DFT (PBE) run on Sn3Si2GeO12 (P2), at 10 GPa finished: CBM effective mass = 0.33 m_e
r2SCAN meta-GGA run on SiGe (P21/m), -1% biaxial strain in the (001) plane finished: CBM effective mass = 0.27 m_e
PW91 run on LiCuCl2 (R-3m), at 9 GPa finished: CBM effective mass = 0.40 m_e
rev-vdW-DF2 run on WO2Br2 (Pmma, orthorhombic), +1% uniaxial deformation along [100] (remark: doubtful) finished: CBM effective mass = 0.36 m_e
LAK run on Hf2TiS6 (C2/m, monoclinic) finished: CBM effective mass = 0.81 m_e
PW91 run on Cu2PbO2 (C2/c, monoclinic) finished: CBM effective mass = 0.40 m_e
DFT-LDA run on KVSO6 (P212121) (remark: doubtful: the cell may not be fully relaxed) finished: CBM effective mass = 1.79 m_e
vdW-DF-cx run on Ba2S3 (I41md), +4.5% uniaxial strain along [001], other dimensions held finished: CBM effective mass = 0.60 m_e
r2SCAN meta-GGA run on LaYH6O6 (P-6, hexagonal), +2.4% biaxial strain parallel to (0001) finished: CBM effective mass = 0.60 m_e
GFN1-xTB (tight binding) run on GeSi6C7 (I-4m2, tetragonal) finished: CBM effective mass = 0.43 m_e
DFT (PBEsol) run on BaCaTi2O6 (I-42m, tetragonal) (remark: doubtful) finished: CBM effective mass = 1.16 m_e
DFT (PBE) run on Li2PbNb2O7 (I4/mmm) finished: CBM effective mass = 0.45 m_e
DFT (PBEsol) run on Ga4Br7 (R-3m, rhombohedral), +1.5% biaxial strain parallel to (0001) finished: CBM effective mass = 0.50 m_e
rev-vdW-DF2 run on InB2N3 (Amm2, orthorhombic) (remark: doubtful: the gap is so narrow that the bands may be inverted) finished: CBM effective mass = 0.37 m_e
TPSS run on GeSiO4 (P21), -2.4% biaxial strain in the (100) plane finished: CBM effective mass = 0.59 m_e
rev-vdW-DF2 run on CdAlGaS4 (I-4, tetragonal) finished: CBM effective mass = 0.23 m_e